We ran PBEsol with a finer k-mesh on r2SCAN+rVV10 geometries on a shorted MIM capacitor with a wurtzite Al0.67Sc0.33N(0001) dielectric and Pt(111) electrodes (8 cation planes thick, ordered alloy with zigzag chains of the rarer cation, fcc Pt strained to fit the film, abrupt single-domain model, polarized from bottom to top, with one N moved from the film's outermost layer into the electrode at the top interface, one per 55 Å², neutral cell) (remark: not checked against measurements) and found that its net energy of relocating that N atom into the electrode is 2.84 eV.